Calculated properties

Compound & Symmetry & Functional & Remark & Heat of formation [eV per atom] \\
\hline
hexagonal Ir6HfGe6 & P6/mmm, hexagonal & PET-OMat-S (machine-learned potential) & - & -0.19 \\
rhombohedral PbLa2CaO6 & R-3, rhombohedral & RPA@r²SCAN & - & -2.75 \\
triclinic SnZrHf2S8 & P1, triclinic & r²SCAN+D3(BJ) & - & -1.51 \\
BeSnGe2P4 & I-4 & PET-OMAD-S (machine-learned potential) & - & 0.03 \\
rhombohedral InAu5F8 & R-3m, rhombohedral & SCAN & doubtful: it includes the strain energy of another functional's geometry & -0.91 \\
hexagonal AuAgAl2O4 & P-6m2, hexagonal & r²SCAN & - & -2.18 \\
rhombohedral Pb3WS4Se4 & R3m, rhombohedral & SCAN & doubtful: it includes the strain energy of another functional's geometry & -0.30 \\
tetragonal ScSrSb & I4/mmm, tetragonal & PBEsol & - & -0.84 \\
tetragonal PdCoSi2 & P4mm, tetragonal & PBEsol & - & -0.52 \\
trigonal AgScS2 & P3m1, trigonal & r²SCAN & - & -1.45 \\
WPt3 & Pm-3n & r²SCAN & - & -0.12 \\
rhombohedral CuLaS3 & R-3c, rhombohedral & LAK & doubtful: it includes the strain energy of another functional's geometry & -1.24 \\